1. Sn3Ge5 in I-42m: DFT (r2SCAN) (remark: doubtful: the cell and its end members may not have kept one structure) alloy formation energy referenced to the I41/amd phases of tin and germanium 31.45 meV/atom